Simulation summary

| formula | symmetry | method | calculated least direct gap [eV] |
|---|---|---|---|
| monoclinic BiCe₂Cs₃Se₆ | C2/m | hybrid DFT (HSE06) | 3.32 |